According to vdW-DF2, substitutional Ge on the Al site (GeAl) in In2AlN3 [#186] (on 1 of 8 sublattice sites) (remark: doubtful) has an energy of substitution of 3.28 eV.
At the r2SCAN level, the (100) surface of TaMnPt2 [I4/mmm] (5.8 Å film) shows an E_vac − EF of 4.71 eV.